Calculated properties

orthorhombic CuGeO3, Bi at the Cu position (BiCu), 1 in 6 by rVV10 (remark: not the ground state; doubtful: two programs disagree under rVV10) => total spin magnetic moment of the cell 4 μB, largest local magnetic moment (spin contribution) 0.547 μB
trigonal AgRuF6 in P-31c, #163, O at the F position (OF), 8.33% O by r2SCAN0 => total spin magnetic moment of the cell 3 μB, largest local magnetic moment (spin contribution) 2.336 μB
tetragonal PdPt6Fe in P4/mmm, #123, neutral Pd-site vacancy (VPd), 32-atom cell by BEEF-vdW (remark: doubtful) => total spin magnetic moment of the cell 18.39 μB
cubic Fe13Ge3 in Pm-3m, #221, Ga at the Fe position (GaFe) (site 4 of 4), 1 in 26 by PBEsol (remark: doubtful) => total spin magnetic moment of the cell 48.76 μB
stannite Cu2CdSnSe4 in I-42m, Cr substituting for Sn, 1 in 4 by PBEsol => total spin magnetic moment of the cell 1.929 μB, largest local magnetic moment (spin contribution) 2.304 μB
cubic MgO in Fm-3m, #225, vanadium at the Mg position, 1 in 27 by PBEsol+SOC => total spin magnetic moment of the cell 3.002 μB, largest local magnetic moment (spin contribution) 2.536 μB, magnitude of the largest atomic orbital magnetic moment 0.030 μB
wolframite-type MoNiO4 in P2/c, #13, Se at the Ni position (SeNi), 1 in 4 by WC (remark: not the ground state) => total spin magnetic moment of the cell 4 μB, largest local magnetic moment (spin contribution) 1.365 μB
trigonal Fe3LaSr2O9 in P-3m1, #164, Ru at the Fe position (RuFe) (site 1 of 2), 1 in 9 by HSE06 => total spin magnetic moment of the cell 39 μB, largest local magnetic moment (spin contribution) 3.888 μB
MnCN2 in R-3m, As substituting for N, 1 in 16 by r2SCAN+rVV10 => total spin magnetic moment of the cell 0.000 μB, largest local magnetic moment (spin contribution) 4.375 μB
Cd5S3Te2 in Cm, P substituting for S (site 2 of 3), 1 in 9 by PBEsol (remark: doubtful) => total spin magnetic moment of the cell 0.468 μB, largest local magnetic moment (spin contribution) 0.083 μB
monoclinic K3BAs2 in C2/c, #15, S at the As position (SAs), 1 in 8 by PBEsol => total spin magnetic moment of the cell 0.997 μB, largest local magnetic moment (spin contribution) 0.167 μB
monoclinic Al5InSb6 in Pm, #6, Ti at the Al position (TiAl) (site 3 of 5), 1 in 10 by SOGGA11 => total spin magnetic moment of the cell 1 μB, largest local magnetic moment (spin contribution) 0.803 μB
monoclinic AlSeAt in C2/m, #12, neutral Al antisite on the Se site (AlSe), 36-atom cell by DD-PBE0 => total spin magnetic moment of the cell 1 μB, largest local magnetic moment (spin contribution) 0.117 μB
Ni2GeO4 in Fd-3m, Se substituting for Ge, 1 in 8 by r2SCAN => total spin magnetic moment of the cell 32 μB, largest local magnetic moment (spin contribution) 1.678 μB
cubic Laves phase Co2Y in Fd-3m, #227, Ta at the Y position (TaY), 1 in 8 by PBEsol (remark: doubtful: two programs disagree under PBEsol) => total spin magnetic moment of the cell 7.045 μB
LaPS in Pnma, Si substituting for P, 12.5% Si by r2SCAN+D3(BJ)-ATM (remark: doubtful: the moment doesn't fit the electron count, so bands are partly filled on this k-mesh) => total spin magnetic moment of the cell 0.875 μB, largest local magnetic moment (spin contribution) 0.150 μB
triclinic PdSe6Br2 in P-1, #2, Te at the Br position (TeBr), 1 in 6 by rVV10 => total spin magnetic moment of the cell 0.911 μB, largest local magnetic moment (spin contribution) 0.209 μB
hexagonal Ga2S3, Mn at the Ga position (MnGa) (site 1 of 2), 1 in 12 by TASK => total spin magnetic moment of the cell 3.984 μB, largest local magnetic moment (spin contribution) 4.461 μB
orthorhombic VCdO3 in Pnma, #62, neutral O-site vacancy (v_O) (4-fold site), 40-atom cell by PBEsol => total spin magnetic moment of the cell 8 μB, largest local magnetic moment (spin contribution) 0.749 μB
LiV3O8 in P21/m, neutral O vacancy (site 5 of 8), 48-atom cell by PBEsol (remark: doubtful: the moment doesn't fit the electron count, so bands are partly filled on this k-mesh) => total spin magnetic moment of the cell 1.333 μB, largest local magnetic moment (spin contribution) 0.254 μB
tetragonal SrTiO3 in I4/mcm, Ir substituting for Sr, 1 in 8 by N12 => total spin magnetic moment of the cell 3.001 μB, largest local magnetic moment (spin contribution) 2.180 μB
thortveitite-type In2Si2O7, Nb at the Si position (NbSi), 25% Nb by HSE06 => total spin magnetic moment of the cell 1 μB
rhombohedral Al3InP2Sb2 in R3m, #160, Sn at the Sb position (SnSb) (next to 4 Al), 1 in 8 by LDA (remark: doubtful: the moment doesn't fit the electron count, so bands are partly filled on this k-mesh) => total spin magnetic moment of the cell 0.511 μB, largest local magnetic moment (spin contribution) 0.136 μB
trigonal Ga6In2N7As in P3m1, #156, neutral N-site vacancy (VN) (site 4 of 7), 48-atom cell by LDA (remark: doubtful) => total spin magnetic moment of the cell 0.112 μB, largest local magnetic moment (spin contribution) 0.018 μB